Computed values

We ran RPBE on rescaled r²SCAN geometries on a free-standing 4 nm thick (111) film of iridium (space group Fm-3m) (18 monolayers, 300 K, transport along [10-1]) (remark: not checked against measurements; a lower magnetic state may have been missed) and found that its ballistic conductance per unit width at E − E_F = -0.2 eV is 89.2 G₀/nm, its ballistic conductance per unit width at E − E_F = -0.1 eV is 89.4 G₀/nm, its ballistic conductance per unit width at E − E_F = +0.1 eV is 88.5 G₀/nm and its ballistic conductance per unit width at E − E_F = +0.2 eV is 89.3 G₀/nm.